Calculated properties

ScFeB2 [Pnma, #62] was studied in DFT (r2SCAN), where its largest atomic moment equals 1.30 μB, its magnetisation equals 0.30 T, its size of the spin polarisation at Fermi level equals 37 % and its lead of parallel spins over the best other order equals 20 meV per magnetic atom.
Mn3FeTa2N6 [P21, #4] was studied in DFT (r2SCAN), where its largest atomic moment equals 3.69 μB, its magnetisation equals 0.00 T and its lead of parallel spins over the best other order equals -260 meV per magnetic atom.
NaSc9N9 [P4/mmm, #123] was studied in DFT (r2SCAN) (remark: the magnetic order is undecided), where its largest atomic moment equals 0.06 μB, its magnetisation equals 0.04 T and its size of the spin polarisation at Fermi level equals 34 %.
Within r2SCAN+U, NiV2O6 [C2/m, #12] (remark: the magnetic order is undecided) is found to have a largest atomic moment of 1.69 μB, a magnetisation of 0.21 T and a lead of parallel spins over the best other order of 0.0 meV per magnetic atom.
MnTi3N4 [Pm-3m, #221] was studied in DFT (r2SCAN), where its largest atomic moment equals 3.35 μB, its magnetisation equals 0.55 T, its size of the spin polarisation at Fermi level equals 7 % and its lead of parallel spins over the best other order equals 55 meV per magnetic atom.
Within DFT (r2SCAN), Nb5CoGa2 [I4/mcm, #140] is found to have a largest atomic moment of 0.80 μB, a magnetisation of 0.00 T, a size of the spin polarisation at Fermi level of 0.00 % and a lead of parallel spins over the best other order of -9 meV per magnetic atom.
Within DFT (r2SCAN), ThCo4Pb [I-4m2, #119] is found to have a largest atomic moment of 1.75 μB, a magnetisation of 0.72 T and a size of the spin polarisation at Fermi level of 66 %.
Within DFT (r2SCAN), Sc6CoTe2 [P-62m, #189] is found to have a largest atomic moment of 1.12 μB, a magnetisation of 0.00 T, a size of the spin polarisation at Fermi level of 0.00 % and a lead of parallel spins over the best other order of -16 meV per magnetic atom.
Ba4IrO7 [P-1, #2] was studied in DFT (r2SCAN), where its largest atomic moment equals 1.16 μB, its magnetisation equals 0.00 T and its lead of parallel spins over the best other order equals -19 meV per magnetic atom.
Cu(IO3)2 [P21] was studied in r2SCAN+U, where its largest atomic moment equals 0.74 μB, its magnetisation equals 0.00 T and its lead of parallel spins over the best other order equals -1 meV per magnetic atom.
MnTi3Te6 [R-3, #148] was studied in DFT (r2SCAN), where its largest atomic moment equals 4.25 μB, its magnetisation equals 0.13 T, its size of the spin polarisation at Fermi level equals 84 % and its lead of parallel spins over the best other order equals 11 meV per magnetic atom.
Ti7V2Sn2C7N [P3m1] was studied in DFT (r2SCAN) (remark: the magnetic order is undecided), where its largest atomic moment equals 0.37 μB, its magnetisation equals 0.05 T, its size of the spin polarisation at Fermi level equals 7 % and its lead of parallel spins over the best other order equals 0.0 meV per magnetic atom.
Ni6Pt5 [P1] was studied in DFT (r2SCAN), where its largest atomic moment equals 0.99 μB, its magnetisation equals 0.57 T, its size of the spin polarisation at Fermi level equals 57 % and its lead of parallel spins over the best other order equals 50 meV per magnetic atom.
CuNbF8 [P2/c, #13] was studied in r2SCAN+rVV10 (remark: the magnetic order is undecided), where its largest atomic moment equals 1.21 μB, its magnetisation equals 0.18 T and its lead of parallel spins over the best other order equals 0.0 meV per magnetic atom.
Within r2SCAN+U, ZnNi9O4(OH)8F4 [P2/m, #10] (remark: the magnetic order is undecided) is found to have a largest atomic moment of 1.70 μB, a magnetisation of 0.24 T and a lead of parallel spins over the best other order of -47 meV per magnetic atom.
Co2Au4Al2Si [I4/mmm, #139] was studied in DFT (r2SCAN) (remark: the magnetic order is undecided), where its largest atomic moment equals 0.77 μB, its magnetisation equals 0.12 T, its size of the spin polarisation at Fermi level equals 9 % and its lead of parallel spins over the best other order equals 3 meV per magnetic atom.